First-principles data

An In atom (bonded to 6 O; 2.71 Å from the defect) at interstitial H (charge -1; as H on metal; nearest metals Ga at 1.6 Å, Ga at 2.6 Å, In at 2.7 Å, Zn at 2.9 Å and Ga at 3.0 Å) in amorphous InGaZnO4 was studied in r2SCAN (remark: not checked against measurements; a learned potential made the glass; usually not the lowest form at this charge; without the cell's charged background, about 0.2 eV higher per unit of positive charge; with the core hole its sign may differ), where its initial-state In 1s binding energy relative to the average for indium in the defect-free film equals -0.24 eV and its In 1s binding energy shift without final-state effects, relative to the same atom in the absence of the defect equals 0.06 eV.